Simulation summary

TiHfSrBaO6 (P4/mmm, no. 123) / DFT-LDA (remark: doubtful: it includes the strain energy of another functional's geometry) / energy relative to the P42/mmc ordering -5.162 meV/atom